Cd3Zn2SeTe4 [R3m], neutral zinc vacancy (site 1 of 2), 40-atom host supercell | HSE06 | theoretical max. energy gap near E_F: 1.226 eV | theoretical E_gap (HOMO-LUMO): 0.000 eV
Th2S2SeH2, bismuth-for-selenium substitution in a sheet, on 1 of 4 sublattice sites | HSE12 | net spin magnetic moment per cell: 1 μ_B | maximum spin magnetic moment on a single atom: 0.405 μ_B